DFT results

formula  symmetry  case  method  remark  result
hexagonal Co$_7$Rh  P-6m2, hexagonal  (11-20) biaxial strain, ε = -1.2%  PET-OMat-S (machine-learned potential)  -  strain-induced change in total energy 3.170 meV atom⁻¹; ⟨σ$_∥$⟩ (tension positive) -3.660 GPa
wurtzite magnesium telluride  -  uniaxial [11-20] strain of -4.5%  PET-OMat-S+D3(BJ) (machine-learned potential)  -  strain-induced change in total energy 7.343 meV atom⁻¹; axial stress under uniaxial loading (tensile positive) -1.605 GPa
tetragonal BaGe$_2$Mn$_2$  I4/mmm, tetragonal  (001) biaxial strain, ε = -2%  SevenNet-l3i5 (machine-learned potential)  -  strain-induced change in total energy 4.981 meV atom⁻¹; ⟨σ$_∥$⟩ (tension positive) -1.959 GPa
NiCu9  Cm  -3% uniaxial strain along [001], other dimensions held  MACE-MPA-0 (machine-learned potential)  -  strain-induced change in total energy 6.852 meV atom⁻¹; axial stress under uniaxial loading (tensile positive) -6.363 GPa
hexagonal CoGeMn  P6$_3$/mmc, hexagonal  uniaxial strain ∥ [11-20]: -2.25%, transverse dimensions constant  DFT (r2SCAN)  doubtful  strain-induced change in total energy 6.180 meV atom⁻¹; axial stress under uniaxial loading (tensile positive) -6.966 GPa
tetragonal Cr$_5$V$_3$  P4/mmm, tetragonal  (110) biaxial strain, ε = +2%  DFT (r2SCAN)  doubtful  strain-induced change in total energy 10.24 meV atom⁻¹
orthorhombic CoFeNiPt  Pmmm, orthorhombic  uniaxial [010] strain of +1.5%  PET-OMat-S (machine-learned potential)  -  strain-induced change in total energy 1.246 meV atom⁻¹; axial stress under uniaxial loading (tensile positive) 2.149 GPa
orthorhombic Co$_{13}$Rh$_3$  Cmm2, orthorhombic  (010) biaxial strain, ε = +2%  SevenNet-0 (machine-learned potential)  -  strain-induced change in total energy 9.526 meV atom⁻¹; ⟨σ$_∥$⟩ (tension positive) 6.472 GPa
monoclinic ordered PbMg$_{0.5}$Cd$_{0.5}$SnSe$_3$  C2, monoclinic  (010) biaxial strain, ε = -1%  DFT (r2SCAN)  -  strain-induced change in total energy 1.775 meV atom⁻¹; ⟨σ$_∥$⟩ (tension positive) -1.031 GPa
Al2TiO5  Pnnm  +2% biaxial strain in the (010) plane  rigid-ion Morse (force field)  -  strain-induced change in total energy 6.386 meV atom⁻¹; ⟨σ$_∥$⟩ (tension positive) 4.310 GPa
tetragonal Al$_5$FeHf  P4/mmm, tetragonal  (110) biaxial strain, ε = -2.4%  DFT (r2SCAN)  doubtful  strain-induced change in total energy 15.26 meV atom⁻¹
orthorhombic CZGS  #40  -3% (001) biaxial strain, out-of-plane dimension fixed  PET-MAD-S 1.6 (machine-learned potential)  -  strain-induced change in total energy 18.55 meV atom⁻¹; ⟨σ$_∥$⟩ (tension positive) -5.740 GPa